ZrMn2BC (Cmcm); r2SCAN; volume-normalized absorption cross section of a small nanosphere in water (400–700 nm): 13 μm²/μm³; volume-normalized absorption cross section of a small nanosphere in water (700–1350 nm): 4.3 μm²/μm³
Pd4Au (Immm); r2SCAN; Pd 4d PDOS at EF (states/eV/Pd atom): 1.39; Au 5d PDOS at EF (states/eV/Au atom): 0.32
Pb7SBr12 (R-3); r²SCAN+rVV10; formation enthalpy: -0.96 eV per atom
C8H10BaN4O8 (P-1); r²SCAN+rVV10; second-order elastic constant C24: 8.6 GPa; second-order elastic constant C25: 9.1 GPa; second-order elastic constant C26: -0.5 GPa; second-order elastic constant C34: -2.7 GPa; second-order elastic constant C35: 23.1 GPa; second-order elastic constant C36: -1.9 GPa
TaNiRhPt (I-4m2); r2SCAN; Vzz(Ta): -10.2 ×10²¹ V/m²; ηQ(Ta): 0.00; size of the Ta NMR quadrupolar coupling CQ: 779 MHz; highest NQR transition frequency for Ta: 167 MHz; Vzz(Ni): -5.01 ×10²¹ V/m²; ηQ(Ni): 0.00
Na5Al(PO4)2F2 (P-3); r2SCAN; electron effective mass: 0.53 mₑ
La3CuO (Cmcm); r2SCAN; shortest La–O bond length: 2.60 Å; shortest La–Cu bond length: 3.05 Å
SrCaAu2P2 (P-3m1); r2SCAN; shortest Au–P bond length: 2.49 Å; shortest Ca–Au bond length: 3.14 Å; shortest Sr–P bond length: 3.27 Å